Computed values

[r²SCAN] additional tin atom in the amorphous Zr2Al2O7 matrix, charge state q = 0, lowest-energy site per supercell, averaged over supercells (remark: not checked against measurements; a learned potential made the glass; charge or spin leaves the guest in some cells): solution energy (against bulk Sn) = 3.09 eV, solution energy (against a free Sn atom) = -0.04 eV
[r2SCAN+rVV10] otherwise H-covered 3C-SiC(001)-2×1, reaction H2O(g) → OH* + H* (dissociative adsorption) at the two atoms of one dimer (bare Si and bare Si), 1.52 nm² cell (remark: not checked against measurements): adsorption energy before reaction (negative if bound) = -1.29 eV, reaction energy (from the separated reactants to the product) = -4.00 eV
[RPBE//r2SCAN+rVV10] clean Si(001)-2×1, reaction AsH2C(CH3)3(g) → AsHC(CH3)3* + H* (dissociative adsorption) at neighbouring atoms of two dimers in one row (bare Si and bare Si), 2.36 nm² cell (remark: r2SCAN+rVV10 missed its lab check on barriers; the path was followed in a higher electronic state): activation barrier (from the adsorbed state) = 0.16 eV
[r2SCAN on HSE06 geometries] h-BN (P63/mmc), N on B's site next to a vacancy of B, at the measured lattice, charge +1, spin 1, about C2v symmetry, nucleus: B with 3 N at 1.43 to 1.46 Å, 2.37 Å from the atom with the most spin, mean of 2 alike: quadrupole coupling eQVzz/h of ¹¹B = 3.44 MHz, net spin on the atom (in its Voronoi cell) = 0.042 electrons